1. (110) CsCl-type TcV surface, 10.6 Å thick film: DFT-r2SCAN γ<sub>surf</sub> 3.21 J/m²
2. Rh3Cu (space group R-3m), (11-20) surface, 8.0 Å film: BEEF-vdW (remark: doubtful: it includes the strain energy of another functional's geometry) γ<sub>surf</sub> 2.18 J/m²
3. (110) AlFeHfRh surface (space group F-43m, no. 216), 10.8 Å thick film: DFT-PBEsol γ<sub>surf</sub> 2.43 J/m²
4. Au5Cu (space group Amm2), (010) surface, 7.1 Å film: DFT-r2SCAN γ<sub>surf</sub> 1.10 J/m²
5. SrGeF<sub>6</sub> (strontium hexafluorogermanate) (space group Fm-3m, no. 225), (110) facet, 5.9 Å thick film: r²SCAN+SOC γ<sub>surf</sub> 0.52 J/m²
6. (11-20) Ga<sub>2</sub>MgPt<sub>2</sub>Zn<sub>2</sub> surface (space group R-3m, no. 166), 4.3 Å thick film: DFT-PBEsol γ<sub>surf</sub> 1.09 J/m²
7. (010) Hf<sub>3</sub>InTi<sub>2</sub> surface (space group Cmmm, no. 65), 19.8 Å thick film: SOGGA (remark: doubtful: it includes the strain energy of another functional's geometry) γ<sub>surf</sub> 2.25 J/m²
8. (11-20) Bi<sub>2</sub>CdK<sub>4</sub> surface (space group R-3m, no. 166), 9.1 Å thick film: DFT (LDA) (remark: doubtful: it includes the strain energy of another functional's geometry) γ<sub>surf</sub> 0.27 J/m²
9. Nb2WMo4 (space group Fmm2), (100) surface, 7.9 Å film: HISS (remark: doubtful: it includes the strain energy of another functional's geometry) γ<sub>surf</sub> 3.65 J/m²
10. (010) NbW surface (space group Cmmm, no. 65), 9.1 Å thick film: DFT-HSE06 (remark: doubtful: it includes the strain energy of another functional's geometry) γ<sub>surf</sub> 2.92 J/m²
11. (110) Fe<sub>4</sub>Ni<sub>5</sub>Pd surface (space group Pmmm, no. 47), 8.2 Å thick film: SevenNet-l3i5 (machine-learned potential) γ<sub>surf</sub> 1.73 J/m²
12. (100) ordered Cs<sub>0.5</sub>Rb<sub>0.5</sub>SbS<sub>2</sub> surface (space group C2, no. 5), 15.8 Å thick film: DFT-HSE06 γ<sub>surf</sub> 0.17 J/m²